Computed values

- HgZn5Te6 [P3m1]: r²SCAN calculated density 6.035 g/cc, average nearest-neighbor distance ⟨dNN⟩ 2.658 Å, lattice constant a 4.372 Å, lattice constant c 21.49 Å, average distance from the Hg site to its 4 nearest neighbors 2.791 Å
- Ga2P2Se3Te3 [P2/m]: r²SCAN+D3(BJ) calculated density 5.793 g/cc, average nearest-neighbor distance ⟨dNN⟩ 2.619 Å, lattice constant a 6.552 Å, b 3.837 Å, lattice constant c 9.639 Å, lattice angle β of the conventional cell 103.7 degrees
- InGa2AlP4 [I-4]: HSE06 calculated density 3.902 g/cc, average nearest-neighbor distance ⟨dNN⟩ 2.387 Å, lattice constant a 5.570 Å, lattice constant c 11.11 Å, average distance from the P site to its 4 nearest neighbors 2.412 Å
- C4H6S [C2/c]: r²SCAN+D3(BJ) calculated density 1.261 g/cc, average nearest-neighbor distance ⟨dNN⟩ 1.176 Å, b 7.342 Å, lattice constant c 9.577 Å, lattice angle β of the conventional cell 101.4 degrees, average distance from the S site to the atoms in its nearest-neighbour shell 1.618 Å
- Ta5Cr4Co [P4/mmm]: PBEsol calculated density 13.66 g/cc, average nearest-neighbor distance ⟨dNN⟩ 2.637 Å, lattice constant a 3.063 Å, lattice constant c 15.18 Å, average distance from the Cr site to its 8 nearest neighbors 2.646 Å
- Ti2WMoS8 [Pmm2]: r²SCAN+rVV10 calculated density 4.681 g/cc, average nearest-neighbor distance ⟨dNN⟩ 2.415 Å, lattice constant a 3.248 Å, b 12.27 Å, lattice constant c 5.628 Å, average distance from the W site to its 6 nearest neighbors 2.420 Å
- HgPbMn2Te4 [C2/m]: r²SCAN calculated density 7.626 g/cc, average nearest-neighbor distance ⟨dNN⟩ 2.949 Å, lattice constant a 14.72 Å, b 4.225 Å, lattice constant c 7.283 Å, lattice angle β of the conventional cell 98.78 degrees
- HfTa [Pm-3m], -1.5% biaxial strain in the (001) plane: PBEsol calculated density 15.50 g/cc, average nearest-neighbor distance ⟨dNN⟩ 2.926 Å, minimum first-shell distance around Ta 2.926 Å, maximum first-shell Ta–neighbour separation r_max 2.926 Å, strain perpendicular to the (001) plane 2.918 %
- Sr2NiO3F [P4/nmm]: r²SCAN calculated density 5.374 g/cc, average nearest-neighbor distance ⟨dNN⟩ 2.160 Å, lattice constant a 3.738 Å, lattice constant c 13.31 Å, average distance from the F site to its 18 nearest neighbors 3.120 Å
- PtLi5 [C2/m]: r²SCAN calculated density 3.925 g/cc, average nearest-neighbor distance ⟨dNN⟩ 2.635 Å, lattice constant a 8.998 Å, b 2.845 Å, lattice constant c 8.344 Å, lattice angle β of the conventional cell 114.4 degrees
- SnGe3STeSe2 [Amm2]: PBEsol calculated density 5.803 g/cc, average nearest-neighbor distance ⟨dNN⟩ 2.660 Å, lattice constant a 7.995 Å, b 11.45 Å, lattice constant c 8.181 Å
- Rb2LiInH6 [Fm-3m]: PBEsol calculated density 3.573 g/cc, average nearest-neighbor distance ⟨dNN⟩ 2.176 Å, lattice constant a 8.219 Å, average distance from the In site to its 4 nearest neighbors 1.973 Å
- Zr3TiV2Ge4 [Amm2]: r²SCAN calculated density 6.918 g/cc, average nearest-neighbor distance ⟨dNN⟩ 2.590 Å, lattice constant a 3.787 Å, b 9.594 Å, lattice constant c 9.435 Å, average distance from the V site to its 4 nearest neighbors 2.625 Å
- Ti4S2Te3Se3 [Pm]: r²SCAN+rVV10 calculated density 5.102 g/cc, average nearest-neighbor distance ⟨dNN⟩ 2.549 Å, lattice constant a 6.139 Å, b 3.544 Å, lattice constant c 13.28 Å, lattice angle β of the conventional cell 99.64 degrees
- Na2AuBi3ZrS8 [C2/m]: HSE06 calculated density 5.462 g/cc, average nearest-neighbor distance ⟨dNN⟩ 2.609 Å, lattice constant a 13.71 Å, b 7.955 Å, lattice constant c 8.619 Å, lattice angle β of the conventional cell 128.1 degrees
- HfMgTi2As2 [I4mm]: r²SCAN calculated density 7.033 g/cc, average nearest-neighbor distance ⟨dNN⟩ 2.705 Å, lattice constant a 3.881 Å, lattice constant c 14.05 Å, average distance from the As site to its 9 nearest neighbors 2.747 Å
- HfSn4S4Se6 [P3m1]: r²SCAN+D3(BJ) calculated density 5.613 g/cc, average nearest-neighbor distance ⟨dNN⟩ 2.639 Å, lattice constant a 3.747 Å, lattice constant c 30.54 Å, average distance from the Hf site to its 6 nearest neighbors 2.613 Å
- B6NAs5 [Pmm2]: r²SCAN calculated density 5.088 g/cc, average nearest-neighbor distance ⟨dNN⟩ 1.906 Å, lattice constant a 3.285 Å, b 9.823 Å, lattice constant c 4.587 Å, average distance from the As site to its 4 nearest neighbors 2.058 Å
- Cu2Au3Sn [Cmmm]: r²SCAN calculated density 14.05 g/cc, average nearest-neighbor distance ⟨dNN⟩ 2.743 Å, lattice constant a 4.196 Å, b 12.38 Å, lattice constant c 3.807 Å, average distance from the Au site to its 12 nearest neighbors 2.862 Å
- As3S3O2 [I4/mmm]: r²SCAN+D3(BJ) calculated density 4.611 g/cc, average nearest-neighbor distance ⟨dNN⟩ 2.186 Å, lattice constant a 3.577 Å, lattice constant c 39.75 Å, average distance from the As site to the atoms in its nearest-neighbour shell 2.260 Å
- CsTlHg2Sb2 [P-3m1]: PBEsol calculated density 7.901 g/cc, average nearest-neighbor distance ⟨dNN⟩ 3.113 Å, lattice constant a 4.850 Å, lattice constant c 10.13 Å, average distance from the Hg site to its 3 nearest neighbors 2.807 Å
- Bi3S3Te2 [I4/mmm]: rev-vdW-DF2 calculated density 7.522 g/cc, average nearest-neighbor distance ⟨dNN⟩ 2.768 Å, lattice constant a 4.293 Å, lattice constant c 46.87 Å, average distance from the Te site to its 4 nearest neighbors 3.036 Å
- SnNi5 [P-62m]: PBEsol calculated density 9.721 g/cc, average nearest-neighbor distance ⟨dNN⟩ 2.502 Å, lattice constant a 4.432 Å, lattice constant c 4.138 Å, average distance from the Sn site to its 12 nearest neighbors 2.581 Å
- Ta2CN [I41/amd]: r²SCAN calculated density 14.69 g/cc, average nearest-neighbor distance ⟨dNN⟩ 2.168 Å, lattice constant a 4.430 Å, lattice constant c 8.939 Å, minimum nearest-neighbour distance for Ta 2.151 Å